formula & symmetry & system & method & remark & result \\
\hline
Hf(OEt)4 adsorbed on TiN(111), with a full layer of O in the places of the next N, and H on one O in three & - & molecular adsorption, coverage 0.62 nm⁻² & r2SCAN+rVV10 & an idealized termination; at best metastable, as a reacted form is lower in r2SCAN+rVV10 & net Bader charge on the adsorbate 0.12 e; work function change on adsorption -0.39 eV \\
W substitution for Ti at the (131) TB of C54 TiSi2 & - & areal solute density 1/0.73 nm⁻², indices referred to a cell with a < b < c & DFT (PBEsol) & not checked against measurements & Rice-Wang change in the work of separation per solute atom (negative if embrittling) (solute at its most stable site on either fracture surface) -0.08 eV \\
SiCl + SiCl3 dissociation channel of the isolated Si(SiCl3)Cl molecule & - & - & PBE0-D3(BJ)//ωB97X-D3(BJ) & not checked against measurements & bond dissociation energy at 0 K 2.48 eV \\
(2×1)-reconstructed Si(100) surface with each dimer atom capped by a single Cl & - & etch step (*O)(*Si)(*SiCl)SiCl + Cl2(g) → (*O)(*Si)SiCl2 + *SiCl2 (Cl2 breaking the Si-Si dimer bond; O inserted in one of its back bonds), in-plane cell area of 1.18 nm² & r2SCAN+rVV10 & not checked against measurements & adsorption energy before reaction (negative if bound) -0.21 eV \\
a-HfO2 (6.7 OH/nm²) & - & reaction [C6H5N]H* + HfCp(NMe2)3 → [C6H5N]Hf(C5H5)(NMe2)2* + HNMe2 (HfCp(NMe2)3 = (cyclopentadienyl)tris(dimethylamido)hafnium) at a full inhibitor layer of aniline (bound by aniline + OH* → C6H6N* + H2O; 4.2 per nm²), less one molecule per cell,, 1.19 nm² periodic slab, gas held at 10 Pa & transition-state theory on HSE06-D3(BJ)//r2SCAN+rVV10 & not checked against measurements; an unconfirmed saddle; one patch of a glass that a learned potential made; with estimated vibrations & log10 of the rate constant of the reaction from the adsorbed state in s⁻¹ (250 °C) -7.7 \\
trigonal Nb2N & P-31m & vacancy-mediated Nb self-diffusion, self-diffusion, X-rich limits taken at the pure elements or where vacancies form spontaneously, without other compounds of the system & optB86b-vdW on r2SCAN geometries & the same calculation in r2SCAN missed its lab check; diffusion in real samples may be far faster & activation energy of diffusion with equilibrium vacancies (Nb-rich) 6.19 eV; activation energy of diffusion with equilibrium vacancies (N-rich) 4.62 eV \\
Ga2O3 in the amorphous state & - & O atom (bonded to 3 Ga; to 4 Ga without the defect; 3.31 Å from the defect) at interstitial H (charge +1; as a hydroxyl; nearest metals Ga at 2.4 Å, Ga at 2.5 Å, Ga at 2.6 Å, Ga at 2.7 Å and Ga at 3.2 Å) & LAK on r2SCAN geometries & such values missed their lab check; a learned potential made the glass & quadrupole coupling C_Q of ¹⁷O 3.71 MHz \\
interstitial hydrogen near the interface between amorphous Al2O3 and the underlying amorphous SiO2 & - & amorphous SiO2 layer, 5.1 Å away from interface 1, bonded to 1 oxygen when the charge is +1 and to 1 silicon when it is -1 & HSE06 hybrid DFT & one site in one model; this method missed its lab check & isotropic H-1 hyperfine coupling of the atom with the most spin (charge state 0) 1453.6 MHz \\